formula  space group  case  method  remark  result  experiment
Sr2LuFeO6  Fm-3m  -  MACE-MPA-0+D3(BJ) (machine-learned potential)  -  lowest optical phonon at the zone centre (negative if imaginary) -123.0 cm⁻¹  -
LiLuO2  I4_1/amd  ε_biax = -0.75% in the (110) plane  DFT (PBEsol)  -  electron effective mass 0.42 m_e  -
Y5As4Te  Immm  -  BEEF-vdW  -  formation energy -1.5 eV/atom  -
Sc2VAsO8  Amm2  ε_biax = +1.5% in the (001) plane  PET-OMat-S (machine-learned potential)  -  volume 14 Å³/atom  -
In2Se  C2/m  -  WC  doubtful: it includes the strain energy of another functional's geometry  energy relative to the Pnnm structure -58.43 meV/atom  -
TiAu6Sn  C2/m  -  MS-PBEl  -  density of states within about 0.2 eV of the Fermi level 0.467 states/eV per atom  -
SeO2  P212121  -  B1WC  -  theoretical smallest direct gap 4.826 eV  -
Mn2GeSe4  I-42m  -2.4% uniaxial strain along [001]  DFT (PBEsol)  -  uniaxial stress, positive in tension -0.465 GPa  -
ScMnCl5  C2/c  spins parallel  BEEF-vdW  -  magnetic moment 0.7 μB/atom  -
HfPtSe4  P1  ordering with Cm symmetry, 67% of pairs unlike  rev-vdW-DF2  -  volume 23 Å³/atom  -
Hf2C  P-3m1  -  PET-MAD-S 1.6 (machine-learned potential)  -  formation energy -0.8 eV/atom  -
Sm2FeGe4  Amm2  -  PET-OMat-S (machine-learned potential)  -  volume 20 Å³/atom  -
Cr5Fe  Cmmm  -  r2SCAN meta-GGA  doubtful  spin polarisation near the Fermi level 39.48 %; shear modulus (Hill average) 116.3 GPa; Young's modulus (Hill average) 263.1 GPa; Poisson's ratio (Hill average) 0.131; longitudinal speed of sound in a polycrystal 6.260 km/s; transverse speed of sound in a polycrystal 4.079 km/s  -
C8H6Se2  P2_1/c  -  HSE06+D3(BJ)  -  formation energy 0.1 eV/atom  -
Fe2ZnSi  P4/mmm  -  PBEsol+SOC  -  magnetic moment 0.3 μB/atom  -
CuPbSeF  P4/nmm  -  DFT (PBEsol)  -  formation energy -1.0 eV/atom  -
Hg3Mg5S7Se  P3m1  -  DFT-LDA  -  hole mass (harmonic mean over directions) 0.346 m_e  -
Ta8Co3NiAl12  R-3m  at a pressure of 10 GPa  r2SCAN meta-GGA  -  density of states within about 0.4 eV of the Fermi level 0.666 states/eV per atom  -
HfTaS2Se2  C2/m  -1.5% biaxial strain in the (100) plane  HSE06+D3(BJ)  -  theoretical band gap 0.0 eV  -
willemite-II Si3N4  I-43d  ε_biax = +0.5% in the (001) plane  r2SCAN meta-GGA  doubtful  electron effective mass 0.59 m_e  Si3N4 (amorphous): electron mass 0.5 m_e (film, approximate value)
SnClI  Pnma  -  HSE06@PBE  -  theoretical smallest direct gap 3.122 eV  -
AgInGeSe4  I-4  -  DFT (PBEsol)  -  volume 25 Å³/atom  -
Bi2Ge2O7  Fd-3m  +2.4% uniaxial strain along [001]  DFT (PBEsol)  -  volume 12 Å³/atom  -
TaV2Si6  C222  ε_biax = -1.5% in the (001) plane  r2SCAN meta-GGA  -  volume 13 Å³/atom  -
Ru2PtPdNi4  Pmm2  -  LAK  -  theoretical band gap 0.0 eV  -
Si2HCl5  P2_1/c  uniaxially strained by +1.2% along [001]  rVV10  doubtful  electron effective mass 1.97 m_e  -
Nb2BiS6  C2/m  -  HSE06 hybrid DFT  -  density of states within about 0.2 eV of the Fermi level 0.095 states/eV per atom  -
RuTiTaO6  P4_2nm  ε_biax = -1.5% in the (001) plane  r2SCAN meta-GGA  -  strain normal to the (001) plane 1.685 %  -
In2B2PSb3  R3m  -  DFT (PBEsol)  -  volume 22 Å³/atom  -
NiRu7  Fm-3m  -  DFT (PBEsol)  -  volume 13 Å³/atom  -
AuCd2InS4  I-42m  -  r2SCAN meta-GGA  -  electron effective mass 0.09 m_e  -
Co2Al3  P-3m1  -  OFR2  -  density of states within about 0.2 eV of the Fermi level 0.783 states/eV per atom  -